Computed values

According to PBEsol, Nb2CSb MAX phase (space group P63/mmc) has a lowest q = 0 optical phonon frequency ν_opt (minus sign if imaginary) of 85.06 cm⁻¹.

At the r2SCAN level, Cr6AlSi (space group P4/mmm) (remark: doubtful) shows a DOS within ~0.2 eV of EF of 0.471 states/eV per atom, an electron spin polarization in an energy window around EF of -98.61 % and a max. atomic spin moment ms of 2.442 Bohr magnetons.

At the rVV10 level, Mg2Al2S2Se3 (space group P-3m1) shows a lowest q = 0 optical phonon frequency ν_opt (minus sign if imaginary) of 38.28 cm⁻¹.

At the r2SCAN level, triclinic K1 Se3 Sn1 (space group No. 2) shows a volume per atom of 32.2 Å³ per atom.

At the SevenNet-l3i5 (machine-learned potential) level, trigonal F6 Nb1 Zn1 (space group No. 149) (under 15 GPa pressure) (remark: without LO-TO splitting) shows an ω_max(Γ) of 645 cm⁻¹.

At the PBEsol level, monoclinic Mg2 Nb2 O7 (space group No. 12) (remark: without LO-TO splitting) shows an ω_max(Γ) of 909 cm⁻¹.

According to LDA, orthorhombic Nb1 Rh4 Sn2 V1 (space group No. 65) (remark: not the ground state; doubtful: it includes the strain energy of another functional's geometry) has a VRh2Sn–NbRh2Sn mixing energy (I4/mmm endmembers as reference) of 6.509 meV atom⁻¹.

At the r2SCAN level, orthorhombic Ir5 Ta1 (space group No. 65) (biaxial ε∥ = -0.75%, (001) plane) shows an a-axis lattice constant of 3.854 Å, a lattice parameter b of 11.56 Å, a c of 3.915 Å, a D_calc of 21.75 g/cm³, an average nearest-neighbour interatomic distance of 2.693 Å and a shortest Ta–neighbor distance in the first coordination shell of 2.688 Å.

According to N12, tetragonal Hf1 Ni1 Si1 (space group No. 129) (remark: without LO-TO splitting) has an ω_max(Γ) of 380 cm⁻¹.

According to HSE06, rhombohedral Mn3 Nb2 Si1 (space group No. 166) has a net spin moment of 1.33 μB per atom.

At the PBEsol level, Li2BaSrP2 (space group P-3m1) shows a bulk modulus B0 of 45 GPa.

At the HSE06 level, tetragonal F4 La2 S2 Sr1 (space group No. 139) (biaxial ε∥ = -1%, (001) plane) shows a computed E_gap of 2.64 eV.